Calculated properties

[PBEsol] KNaPuCl6 (space group Cm): K–neighbour distance averaged over the 5 closest atoms = 3.121 angstrom, Na–neighbour distance averaged over the 5 closest atoms = 2.898 angstrom
[r2SCAN] La6In2N (space group Fm-3m), C substituting for N, 1 in 4: unit-cell parameter a = 10.31 angstrom, ⟨d⟩ from the doped site to its 6 NNs = 2.534 angstrom, per-atom volume change ΔV/V0 = 0.314 %
[PET-OMAD-S (machine-learned potential)] PdAgS4 (space group P2/c), V_Pd⁰, 24-atom cell, μi = μi(pure element) (remark: doubtful: the cell's symmetry or starting geometry may have kept it from a lower structure): defect formation energy = 2.29 eV
[LDA] Cd3ZnSe2Te2 (space group Pm), In substituting for Cd (site 2 of 3), 1 in 12 (remark: doubtful: it includes the strain energy of another functional's geometry): energy of substitution = 0.78 eV
[PBEsol] NbMoCoAl9 (space group P312), V_Al⁰ (site 3 of 4), 36-atom cell, μi = μi(pure element): defect formation energy = 1.66 eV
[PBEsol] MgNiO3(0 0 1) surface (space group Pnma), 9.7 Å thick film: theoretical energy gap = 0.00 eV
[r2SCAN] PdNiP (space group P4/nmm): E_form = -0.49 eV/atom
[LDA] Hf2AsP(10-10) surface (space group R-3m), 6.4 Å thick film: vacuum work function = 4.55 eV
[r²SCAN+D3(BJ)-ATM+SOC] PtGaGe (space group F-43m), Ge_Pt⁰, 24-atom cell, μi = μi(pure element) (remark: doubtful): defect formation energy = 2.21 eV
[r2SCAN] Hf5Zn (space group Cmmm): unit-cell parameter a = 4.390 angstrom, cell parameter along the b axis = 13.00 angstrom, c-axis length = 4.361 angstrom, crystallographic density Dx = 12.78 g/cm³, mean nearest-neighbour (NN) spacing = 3.055 angstrom, minimum interatomic distance = 3.053 angstrom
[PBEsol] W2Fe3P(10-10) surface (space group P63/mmc), 12.3 Å thick film: surface energy γ = 3.41 J/m^2
[MS2] CdHg5S2Se2Te2 (space group C2): theoretical energy gap = 0.00 eV